DFT results

Task: estimate the DFT (r2SCAN) result for CrNi9V2 in P4/mmm, tetragonal.
Answer: unscreened Drude plasma frequency ħω_p 2.68 eV, smallest eigenvalue of the unscreened plasma frequency tensor 2.07 eV, ħω of the lowest plasmon 10.94 eV, −ε′/ε″ (633 nm) 0.05, solar absorptance of an opaque sample 33 % and visible light transmittance of a 10 nm film 10 %

Task: estimate the DFT (r2SCAN) result for Ni4PtTi in F-43m, cubic.
Answer: unscreened Drude plasma frequency ħω_p 3.04 eV, −ε′/ε″ (633 nm) 0.16, solar absorptance of an opaque sample 34 %, visible light transmittance of a 10 nm film 15 % and interband ε_2 averaged over 800–2500 nm 68

Q: What does r²SCAN+rVV10 give for CoSe4Ti in P2/m, monoclinic?
A: The unscreened Drude plasma frequency ħω_p is 2.71 eV, the smallest eigenvalue of the unscreened plasma frequency tensor is 1.05 eV, the ħω of the lowest plasmon is 20.63 eV, the solar absorptance of an opaque sample is 57 %, the visible light transmittance of a 10 nm film is 34 % and the energy width ΔE of the hyperbolic window is 0.32 eV.

Q: What does DFT (r2SCAN) give for Fe2NbSn in Fm-3m, cubic?
A: The unscreened Drude plasma frequency ħω_p is 3.63 eV, the ħω of the lowest plasmon is 18.50 eV, the solar absorptance of an opaque sample is 46 %, the visible light transmittance of a 10 nm film is 24 % and the interband ε_2 averaged over 800–2500 nm is 27.